Calculated properties

* SrBaCl<sub>4</sub> (P4/nmm, no. 129), (2,2) superlattice: PBEsol G<sub>VRH</sub> 13.55 GPa, Young's modulus (Voigt–Reuss–Hill average) 36.09 GPa, Poisson's ratio from the Hill-averaged bulk and shear moduli 0.332, longitudinal sound speed in the polycrystalline material 3.955 km/s, transverse sound velocity v<sub>t</sub> of the polycrystalline aggregate 1.984 km/s, Debye temperature from elastic constants 214.4 K
* Cu<sub>5</sub>Cr (Cmmm, no. 65): PBEsol (remark: not the ground state) near-Fermi-level density of states (DOS, window half-width ≈ 0.2 eV) 0.501 states/eV per atom, spin polarization ratio near the Fermi energy 4.95 %, G<sub>VRH</sub> 56.81 GPa, Young's modulus (Voigt–Reuss–Hill average) 151.8 GPa, highest spin magnetic moment among all atomic sites 3.090 μ_B, Poisson's ratio from the Hill-averaged bulk and shear moduli 0.336
* CdZnSr<sub>4</sub>P<sub>2</sub>As<sub>2</sub> (Pm, no. 6): HSE06 maximum zone-centre phonon frequency ω<sub>max</sub> of the modelled cell 339.1 cm^-1
* PbCd<sub>2</sub>S<sub>2</sub>Te (Imm2, no. 44): TPSS (remark: doubtful: it relaxed to a cell whose proportions differ from the given one's by over 8%) formation energy per atom -0.45 eV/atom
* TiZrMg<sub>2</sub>N<sub>4</sub> (P2/m, no. 10): PBEsol (remark: doubtful) average electron effective mass 0.39 mₑ
* GaZnTiMg (Pmmm, no. 47): PET-MAD-S 1.6 (machine-learned potential) formation energy per atom -0.28 eV/atom
* Ac<sub>2</sub>Ba<sub>2</sub>O<sub>4</sub>IBr (Amm2, no. 38): r2SCAN mass density 6.254 g/cm3, average nearest-neighbor distance 2.724 Å, cell length a 6.117 Å, b-axis length 6.117 Å, c-axis lattice parameter 14.19 Å, mean I–neighbor distance (22 nearest neighbors) 4.128 Å
* Al<sub>3</sub>Cu<sub>2</sub> (P-3m1, no. 164), +1% axial strain in the [11-20] direction: HSE06 (remark: without LO-TO splitting) highest-frequency Γ mode without LO–TO splitting 347 cm^-1